Computed values

According to HSE06//r²SCAN+rVV10, the removal of one surface atom as HfF4(g) on restructured pre-fluorinated monoclinic HfO2(-111) carrying F, following adsorption of 6.1 HF molecules per nm² (cell area 1.31 nm²) (remark: not checked against measurements; a rebuilt layer, which a real surface needn't reach; an upper bound) has a removal energy at the easiest site found, with any ligands taken from the surface of 1.88 eV.
According to r²SCAN, ZrO2:Nd (Pca2₁, 6.25% cation-site substitution, 1.56% of O sites vacant for charge balance) (ε_biax = -2%, (111) film, one Zr30Nd2O63 SQS, monodomain, axes: 1 long, 3 along P (P = 0 in fluorite)) (remark: not checked against measurements; functionals disagree widely) has an effective piezoelectric coefficient d33,f of a clamped film along the film normal of -5.31 pm/V.
According to PBEsol on HSE06 geometries, an O vacancy with added H and OH (charge 0; 0.2 Å into the amorphous SiO2 from the Si0.75Ge0.25/SiO2 interface at the channel's upper face; nearest its centre are O at 1.0 Å, H at 1.2 Å and Si at 1.5 Å) in a stack of HfO2/SiO2 dielectric stack on the (001) surface of Si0.75Ge0.25 constrained in plane to the Si lattice constant (remark: atoms' shifts narrowly missed their lab check; one small model of the interface; the alloy is an ordered stand-in) has a defect-induced Si 2p BE shift in the initial-state approximation (one atom, 5.5 Å from the defect center) of 0.00 eV and a defect-induced Si 2p BE shift in the initial-state approximation (one atom, 5.6 Å from the defect center) of 0.02 eV.
At the PBEsol on HSE06 geometries level, Mg at the B position adjacent to C at the B position in h-boron nitride (at the measured lattice, charge +1, spin 1/2, about C1 symmetry, nucleus: Mg with 4 N at 1.94 to 2.14 Å, part of the defect, 1.97 Å from the atom with the most spin) (remark: the isotropic part lacks core polarization) shows a ²⁵Mg Fermi contact term a_iso of 5.76 MHz and a ²⁵Mg axial hyperfine parameter b (A∥ = a + 2b) of -0.72 MHz.
According to r²SCAN, ZrO2:In (Pca2₁, 6.25% cation-site substitution, 1.56% of O sites vacant for charge balance) ((001)-oriented film at 0% biaxial strain, single Zr30In2O63 special quasirandom structure, lowest unconstrained polarization-switching path found for 32 formula units) (remark: not checked against measurements; its saddle is one of uniform reversal) has a polarisation switching barrier of 30.8 meV per formula unit.
According to r²SCAN+rVV10, the band of the bend of OH bonded to two Ir (2 modes per cell) at the reacting site after the step H2O → OH* + H* (H2O dissociates at a bond to H) on uncovered (111) face of iridium (simulation cell of 1.0 nm²) (remark: not checked against measurements; the product may have lower forms) has a surface-normal component of the infrared intensity per cell of 54 km/mol.
At the r²SCAN level, an O atom (bonded to 1 In and 2 Ga; 2.59 Å from the defect) at an O vacancy holding two H (charge 0; as two H on metals; the missing O was bonded to 1 In and 2 Ga; nearest metals Ga at 1.8 Å, In at 2.2 Å, Ga at 2.4 Å, Ga at 3.4 Å and Ga at 3.8 Å) in amorphous oxide with a metal composition of In:Ga:Zn = 2:3:1 (remark: not checked against measurements; a learned potential made the glass; with the core hole its sign may differ) shows an initial-state O 1s binding energy relative to the average for oxygen in the defect-free film of 0.02 eV and an initial-state ΔBE(O 1s) vs. the same atom without the defect of -0.12 eV.
At the LAK on r²SCAN geometries level, a Zn atom (bonded to 4 O; 2.40 Å from the defect) at interstitial H (charge +1; as a hydroxyl; nearest metals Zn at 2.4 Å, Zn at 2.4 Å, Zn at 2.5 Å, Zn at 2.5 Å and In at 3.0 Å) in amorphous In-Zn-O with In:Zn = 1:3 (remark: such values missed their lab check; a learned potential made the glass; includes a lasting rearrangement of the glass; the sign means little, as η is near 1) shows a nuclear quadrupole coupling constant C_Q of ⁶⁷Zn of 21.9 MHz.
At the r²SCAN level, Mg at the Σ13 (510)[001] symmetric tilt grain boundary in fcc Al (substituting on the most compressed Al site, one solute atom per 1.22 nm²) (remark: this method missed its lab check) shows an E_seg vs. substitutional solute in bulk Al (E_seg < 0: segregation favored) of 0.43 eV.
At the HSE level, Ta at the Si position in 4H-silicon carbide (4H polytype, charge 0, spin 1/2, on the quasi-cubic site of Si, about C1 symmetry, nucleus: Si with 4 C at 1.85 to 1.89 Å, 3.15 Å from the atom with the most spin, mean of 2 alike) (remark: not fully relaxed) shows an integrated spin magnetization in the atom's Voronoi volume of 0.017 electrons, a s-orbital spin population in the atom's PAW sphere of 0.006 electrons and a p-orbital spin population in the atom's PAW sphere of 0.007 electrons.
At the RPBE//rev-vdW-DF2 level, the reaction Cu(P(CH3)3)(Cp)* → Cu(P(CH3)3)* + (Cp)* on Cu(111) (remark: no saddle, as the path falls straight to the products; the reactant is unbound in this method, so this means little) shows a barrier along the proposed path, relative to the adsorbed reactant of 0.08 eV.
According to r²SCAN, an O atom (bonded to 3 Ga; 2.86 Å from the defect) at an O vacancy with one H 3.0 Å away (charge -1; as H on metal; the missing O was bonded to 3 Ga; the metals nearest to the vacant site are Ga at 1.5 Å, Ga at 1.8 Å, Ga at 2.3 Å, Ga at 3.2 Å and Ga at 3.5 Å) in a-Ga2O3 (remark: not checked against measurements; a learned potential made the glass; metals trap two of the electrons; without the cell's charged background, about 0.2 eV higher per unit of positive charge; with the core hole its sign may differ) has an initial-state O 1s binding energy relative to the average for oxygen in the defect-free film of -0.76 eV and an initial-state ΔBE(O 1s) vs. the same atom without the defect of -0.36 eV.
According to optB88-vdW//rev-vdW-DF2, surface decomposition of SiBr3* to SiBr2* + Br* on the Si termination of Mo5Si3(110) (remark: not checked against measurements) has a reaction energy E_rxn, non-interacting separate adsorbates of -1.02 eV.
At the optB88-vdW on rev-vdW-DF2 geometries level, an ordered monolayer of the alkene C13H27N (Si-H* + R-CH=CH2 → Si-CH2CH2R*, R = 11-aminoundecyl) on Si(111), with one H on each top Si atom (remark: not checked against measurements; a small difference, which magnifies errors) shows a differential reaction energy per molecule from 3.13 to 3.91 molecules/nm² (negative = favorable) of -3.4 eV and a differential reaction energy per molecule from 3.91 to 5.21 molecules/nm² (negative = favorable) of -0.3 eV.
At the ωB97M-V//ωB97X-D3(BJ) level, the gas-phase proton-transfer reaction TiF4 + CH3SH → Ti(CH3S)F3 + HF (remark: this method missed its lab check on activation energies; the saddle lies below the separated products) shows an enthalpy barrier at 298 K with respect to the free reactants on the singlet potential energy surface of 76.0 kJ mol⁻¹.
According to r²SCAN ΔSCF on r²SCAN+rVV10 geometries, a C atom (in C12H33HfN4, which has no bond to the surface; bonded to 3 H and C; one of 4 alike) of reacted Hf(NEtMe)4 (turned into C12H33HfN4 (with H from the slab, with no bond to the surface)) on Ru(0001) slab with H adatoms in threefold fcc sites at full monolayer coverage (coverage = 0.63/nm2) (remark: not checked against measurements; other products may be lower; the hole is probably overscreened in this small cell) has a core-level C 1s binding-energy shift (relative to C bonded to 3 H and C in gaseous Hf(NEtMe)4, after adding the adsorbate-free surface's work function) of 0.36 eV and a final-state (screening) part of the C 1s shift (relative to C bonded to 3 H and C in gaseous Hf(NEtMe)4, after adding the adsorbate-free surface's work function) of -1.48 eV.
According to r²SCAN+rVV10, 2H-MoSe2 (P63/mmc) with Os on 4.17% of the Mo sites (6.7×10²⁰ cm⁻³) (bulk layered crystal, periodic array of neutral dopants, at the undoped r2SCAN+rVV10 lattice, site symmetry mm2) (remark: not checked against measurements; another form is close in energy, and other methods may prefer it) has an avg. NN bond length at the Os atom of 2.502 Å, a min. NN distance of Os of 2.436 Å, a longest Os nearest-neighbor bond length of 2.535 Å, an off-centre displacement of osmium of 0.31 Å, an avg. NN bond length of the replaced host atom (undoped) of 2.530 Å and a direction-averaged linear strain of the lattice at zero stress of 0.029 %.
According to rev-vdW-DF2, the TS geometry for migration of atomic fluorine into the NiAl(100) surface terminated by Al (1.5 F/nm², most stable surface site ↔ most stable subsurface site within the top 2.15 Å) has a max. host atom displacement of 0.86 Å and an elastic strain energy stored in the host lattice of 1.85 eV.
At the rev-vdW-DF2 level, the band of the in-plane vibration of H bonded to three Mo (mixed with the up-and-down vibration of H bonded to three Mo; the higher in wavenumber of 2 such; one mode per cell) at the reacting site after the step aniline → NHPh* + H* (aniline dissociates at a bond to H) on bare Mo(110) (1.1 nm² cell) (remark: not checked against measurements; the product may have lower forms) shows a surface-normal component of the infrared intensity per cell of 0.0 km/mol.
According to PBEsol ΔSCF on r²SCAN geometries, antisite Si on the N sublattice adjacent to Hf at the Si position in β-silicon nitride (P63/m) (charge +3, on the N site with 3 Si at 1.73 to 1.74 Å, atom: Hf with 6 N at 2.48 to 2.64 Å and 4 Si at 2.56 to 2.95 Å, part of the defect) (remark: such values missed their lab check, which had only other elements; the frozen core may make Hf's shifts 10 to 20% too large) has a Hf 4f core-level shift with respect to Hf_Si in the 0 charge state of 2.28 eV.
At the LC-ωPBE-D3(BJ)/SMD//B3LYP-D4 level, low-k OSG Si-C scission by OH⁻(aq) with N(CH3)4⁺(aq) (cluster model Si(OSiH3)2(OH)-CH3) (3 additional explicit water molecules, 1 M preassociated etchant, associative pathway) (remark: this method missed its lab check; the change with temperature is unreliable; B3LYP-D4 and ωB97M-V disagree, so the saddle may be misplaced) shows a log10 k (Eyring, per bond, k in s⁻¹, 80 °C, 1 M preassociated etchant) of -10.1.
According to r²SCAN+rVV10, the ligand transfer Cl* + Sn(acac)2 → acac* + SnCl(acac), which hands acac to a top Cu atom (originally bonded to 3 Cl) on CuCl(110) facet (cell area 1.60 nm²) (remark: not checked against measurements; the product has a lower form; the whole slab distorted, so it may not be the real surface) has an overall reaction energy, separated reactants to separated products of 0.84 eV and a desorption energy of the gaseous reaction product of 1.44 eV.
At the PBEsol ΔSCF on r²SCAN+rVV10 geometries level, a surface Si atom (bonded to Si and 4 Ti, and to Zr of the adsorbate; 0.3 Å below the adsorbate-free surface's top heavy atom) beside intact adsorbed Zr(NMe2)4 on bare C54-phase TiSi2(001) (coverage = 0.64/nm2) (remark: its lab check passed, but had no case like this; the thin slab distorts; the surface is metastable, as it has a lower form; a bond of the surface opens) shows a BE(Si 2p3/2) relative to the Fermi edge with single-line experimental calibration of 98.90 eV and a ΔEB(Si 2p3/2) relative to the substrate line of -0.26 eV.
According to r²SCAN, a Zn atom (bonded to 4 O; 3.52 Å from the defect) at an O vacancy holding two H (charge +2; as one H on metal and a hydroxyl; the missing O was bonded to 1 In, 1 Ga and 2 Zn; nearest metals Zn at 2.0 Å, Zn at 2.0 Å, In at 2.2 Å, Ga at 2.4 Å and Zn at 3.4 Å) in amorphous oxide with a metal composition of In:Ga:Zn = 1:1:2 (remark: such values missed their lab check; a learned potential made the glass) has a nuclear quadrupole coupling constant C_Q of ⁶⁷Zn of 18.3 MHz and an asymmetry parameter of the nuclear quadrupole interaction of 0.34.